Ca1 O5 Pd1 Sr2 in Immm, no. 71 | HSE06 | calculated VBM–CBM gap 1.4 eV
rock-salt YSe in Fm-3m, no. 225, -0.8% axial strain in the [001] direction | PBEsol+SOC | calculated VBM–CBM gap 0.0 eV; vs measured: unstrained YSe (Fm-3m): band gap = 0 eV (a metal, no gap)
S3 Se3 V1 W2 in Cm, no. 8, biaxial ε_∥ = +1.5%, (100) plane | LDA | calculated VBM–CBM gap 0.0 eV
Cl4 In2 Rb1 Tl1 in P2/m, no. 10 | HSE06 | calculated VBM–CBM gap 2.7 eV